Calculated properties

- ZrO2:Y (Pca2₁, 6.25% cation-site substitution, 1.56% of O sites vacant for charge balance), (001) film at -1% biaxial strain, one quasi-random Zr30Y2O63 cell, uniform polarization reversal with oxygen crossing the cation planes, through Pbcm: r2SCAN+rVV10 average anion displacement during polarization switching, measured against the cations 0.714 Å, effective charge of an anion over its travel -1.98 e
- polar orthorhombic (Pca21) HfO2 with La on 18.8% of the cation sites and compensating vacancies on 4.69% of the O sites, stress-free, one quasi-random Hf26La6O61 cell, single domain, axis 1 the long one and 3 along the polarization as counted from fluorite: r2SCAN meta-GGA (remark: not checked against measurements; the polar phase is strongly distorted) piezoelectric tensor component e33 -0.89 C m⁻², piezoelectric tensor component e31 -1.12 C m⁻², piezoelectric tensor component e32 -0.77 C m⁻², piezoelectric tensor component e15 0.05 C m⁻², piezoelectric tensor component e24 0.38 C m⁻²
- clean (110) surface of tungsten, reaction HfCl4 → HfCl3* + Cl* at a full inhibitor layer of N,N-dimethylaniline (bound by PhNMe2 → C8H10N* + ½ H2; 2.0 per nm²), 1.48 nm² cell, gas at 10 Pa: transition-state theory on r2SCAN+rVV10 (remark: not checked against measurements; the product can fall back, so it assumes a further step that takes 1 s; with estimated vibrations) log10(r_net / s⁻¹) per site at 150 °C, competing reactions neglected -3.1, log10(r_net / s⁻¹) per site at 250 °C, competing reactions neglected -5.1, log10(r_net / s⁻¹) per site at 350 °C, competing reactions neglected -6.5
- aqueous-phase Ge–O bond-breaking reaction between HCl and Ge(OH)3-OH, 3 further explicit waters, etchant at 1 mol/L, its parts already together, associative path: r2SCAN-D4/SMD//B3LYP-D4 (remark: this method missed its lab check; the change with temperature is unreliable) log10 of the pseudo-first-order Eyring rate constant per bond in s⁻¹ at 80 °C and 1 mol/L preassociated etchant 7.9
- O-deficient orthorhombic Pca2_1 HfO2 with uncompensated vacancies on 1.56% of the O sites, (111) film at 0% biaxial strain, Hf32O63 cell, uniform polarization reversal with oxygen crossing the cation planes, through Pbcm: DFT (PBEsol) (remark: not checked against measurements) polarisation switching barrier 163.7 meV per formula unit, energy of the polarization-reversed state with respect to the starting state, for a fixed dopant arrangement 0.0 meV per formula unit, P_s = ΔP/2 along the c axis 67.1 μC cm⁻²
- monoclinic arsenic(III) selenide (C2/m, monoclinic), F_i center: HSE06 hybrid DFT (remark: a lower state may be missing; this method missed its lab check) (+1/−1) transition level above the valence band 0.38 eV, (+1/−1) transition level below the conduction band 0.64 eV
- ZrCl4 on clean NiAl(110), coverage 1.08 per nm², intact: r2SCAN+rVV10 (remark: this method missed its lab check) adsorption energy, defined as E(adsorbate/surface) − E(surface) − E(free adsorbate) -1.73 eV
- clean (0001) surface of ruthenium, reaction SiH2(NEt2)2 → SiH(NEt2)2* + H* (SiH2(NEt2)2 = bis(diethylamino)silane) at a full inhibitor layer of (dimethylamino)trimethylsilane (bound by SiMe3(NMe2) → SiC5H14N* + ½ H2; 1.9 per nm²), 1.57 nm² cell: rev-vdW-DF2//r2SCAN+rVV10 (remark: not checked against measurements; the inhibitors move aside, over an unknown barrier) reaction energy with the products still adsorbed, referenced to the separated reactants -1.31 eV
- H atom transfer from adsorbed CH3CH(CH3)NH2 to the Si-terminated CoSi2(111) surface, leaving CH3CH(CH3)NH*: RPBE//rev-vdW-DF2 activation energy (E_a) relative to the adsorbed reactant state 0.99 eV, E_TS relative to the gas-phase reactant 0.52 eV
- Cu(111) slab with a single Si-for-Cu substitution at 2.1 Å depth: BEEF-vdW on rescaled rev-vdW-DF2 geometries (remark: the same calculation in rev-vdW-DF2 missed its lab check on pure metals) reaction energy ΔE for host + Si(s) → Si-substituted host + Cu(s) -0.11 eV, energy of the impurity at this site relative to the same kind of site 4.1 Å deep (negative means more stable here) 0.09 eV
- m-zirconium oxide, Mo_Zr center, net spin 1 μB at charge +1 and 2 μB at charge 0: DD-r2SCAN (remark: such values missed their lab check) ΔE_rel at q = +1, initial geometry q = 0 1.01 eV, S (q = +1, from the q = 0 geometry) 19, effective vibrational quantum ħΩ at charge +1 along the generalized coordinate Q between charge states +1 and 0 48 meV, ΔE_rel at q = 0, initial geometry q = +1 1.09 eV, S (q = 0, from the q = +1 geometry) 21, effective vibrational quantum ħΩ at charge 0 along the generalized coordinate Q between charge states +1 and 0 47 meV
- amorphous Ta2O5 with 4.7 OH per nm², reaction O-H* + Hf(NMe2)4 → O-Hf(NMe2)3* + HNMe2 (Hf(NMe2)4 = tetrakis(dimethylamido)hafnium) at a full inhibitor layer of aniline (bound by aniline + OH* → C6H6N* + H2O; 3.9 per nm²), less one molecule per cell,, 1.27 nm² cell, gas at 10 Pa: transition-state theory on r2SCAN+rVV10 (remark: not checked against measurements; from a constrained structure, not a true saddle; one patch of a glass that a learned potential made; the slab has a lower form; the top may be a constrained point on the way into the layer; with estimated vibrations) log10(r_net / s⁻¹) per site at 150 °C, competing reactions neglected -1.4, log10(r_net / s⁻¹) per site at 250 °C, competing reactions neglected -2.4, log10(r_net / s⁻¹) per site at 350 °C, competing reactions neglected -3.1
- amorphous ternary oxide containing indium and gallium in a mole ratio of 1 to 1, O atom (bonded to 2 In and 1 Ga; to 3 In and 1 Ga without the defect; 2.44 Å from the defect) at an O vacancy (charge +2; the missing O was bonded to 4 In; nearest metals In at 2.1 Å, In at 2.2 Å, In at 2.5 Å, In at 2.7 Å and Ga at 3.7 Å): r2SCAN meta-GGA (remark: such values missed their lab check; a learned potential made the glass; the sign means little, as η is near 1) oxygen-17 quadrupolar coupling C_Q -4.44 MHz, asymmetry parameter η of the electric field gradient tensor 0.99
- dissociative ionization of gas-phase SiHClI2 by electron impact to give SiClI2⁺ + H + 2e⁻: PBE0-D3(BJ)//ωB97X-D3(BJ) (remark: not checked against measurements) thermochemical threshold at 0 K 10.90 eV
- β-ZrF4(-111), reaction Zr(acac)* + 3 F* → Zr vacancy + ZrF3(acac)(g) at a top Zr atom (originally bonded to 6 F), 1.80 nm² cell: HSE06-D3(BJ)//r2SCAN+rVV10 (remark: not checked against measurements) E_des of the etch product 2.61 eV
- the gas-phase reaction BiI3 + NH3 → BiI2(NH2) + HI: r2SCAN-D4//PBE0-D3(BJ) (remark: not checked against measurements) ΔH_rxn at 298 K 118.1 kJ/mol
- Cu(C6H4N3)(H2O)4⁺ (aq), square pyramidal, doublet, ligand bound by 1 ring N; ligand, in any protonation state: benzotriazole: ωB97M-V/SMD//B3LYP-D4 with no outer waters highest occupied orbital eigenvalue ε_H -8.672 eV, LUMO level (possibly a diffuse orbital) -0.943 eV, ΔG_solv (implicit solvent) -330.1 kJ/mol, μ about the COM 16.52 D
- dried amorphous SiO2 surface with strained, exposed Si and a free OH density of 1.4 nm⁻², Zr atom (in C9H17N2Zr; bonded to 2 N and 5 C, and to O of the surface) of reacted ZrCp(NMe2)3 (split into C9H17N2Zr (on O) and C2H6N (on Si)), coverage 0.69 per nm²: r2SCAN on r2SCAN+rVV10 geometries (remark: one small patch, and a learned potential made the glass; the surface is metastable, as it has a lower form; other products may be lower) Q_Bader of Zr (ground state) 2.33 e, Zr Bader charge (core-hole state, incl. hole charge) 2.24 e, Bader electrons gained by the adsorbate upon core-hole creation (overestimates the charge transfer) 0.18
- vacancy-compensated Tm-doped Hf0.5Zr0.5O2 (monoclinic, P21/c) with 18.8% Tm on cation sites and 4.69% vacancies on O sites, stress-free, one quasi-random Hf13Zr13Tm6O61 cell: HSE06 hybrid DFT (remark: not checked against measurements; 4f levels left out) theoretical energy gap (counting any defect levels) 5.22 eV
- orthorhombic TaRhP (Pnma, orthorhombic), r2SCAN structure, axes b < a < c: r2SCAN + SOC ballistic conductance per unit area across the (001) plane 0.460 ×10¹⁵ S/m², ballistic conductance per unit area across the (100) plane 0.437 ×10¹⁵ S/m², ballistic conductance per unit area across the (010) plane 0.444 ×10¹⁵ S/m², ballistic conductance per unit area across the (110) plane 0.437 ×10¹⁵ S/m², ballistic conductance per unit area across the (101) plane 0.443 ×10¹⁵ S/m², ballistic conductance per unit area across the (011) plane 0.454 ×10¹⁵ S/m²
- hafnium dioxide, O recoil, monoclinic baddeleyite structure, axes a < b < c, β = 99°, bonded to 4 Hf, 192-atom cell at 0 K, kicked about 3° off [010], 48° from pointing at a bonded neighbour, on a line that passes 0.4 Å from the O atom 2.7 Å ahead: r2SCAN molecular dynamics maximum excursion d_max of the primary knock-on atom (PKA) following a recoil of 11.9 eV 1.39 Å, maximum excursion d_max of the primary knock-on atom (PKA) following a recoil of 14.3 eV 1.58 Å, maximum excursion d_max of the primary knock-on atom (PKA) following a recoil of 17.2 eV 1.88 Å, maximum excursion d_max of the primary knock-on atom (PKA) following a recoil of 20.6 eV 2.37 Å, maximum excursion d_max of the primary knock-on atom (PKA) following a recoil of 22.6 eV 2.61 Å
- iridium, migration of the Si_Ir–V_Ir pair, path: the lowest for long-range travel: DFT (PBEsol) (remark: this method missed its lab check) minimum eigenvalue of ΔP_ij = P_ij(saddle) − ⟨P_ij(ground state)⟩, averaged over orientations, P being the elastic dipole tensor (positive for expansion) 1.8 eV, intermediate principal value of the saddle-point elastic dipole tensor relative to the orientation-averaged ground state (positive = expansive) 1.9 eV, highest principal value of the activation elastic dipole tensor (saddle point minus orientation-averaged ground state, positive for expansion) 15.5 eV
- single Re atom on freestanding 1H-phase MoS2 monolayer with both S atoms removed from each of two neighbouring columns: r2SCAN+rVV10 (remark: this method missed its lab check; a second code binds it more weakly) binding energy at the most stable site, relative to the free atom (positive = bound) 5.91 eV, energy at the top of the pass-through barrier, relative to the atom far from the sheet -3.96 eV
- wurtzite AlN co-doped with Mg (16.7% of cation sites) and Sn (16.7% of cation sites), stress-free, one quasi-random Al32Mg8Sn8N48 cell, single domain: DFT (PBEsol) (remark: the same calculation in r2SCAN+rVV10 missed its lab check) piezoelectric charge coefficient (d33) 7.7 pm/V, piezoelectric charge coefficient (d31) -3.3 pm/V, piezoelectric charge coefficient (d15) -4.5 pm/V, effective piezoelectric coefficient d33,f of a clamped film along c 5.46 pm/V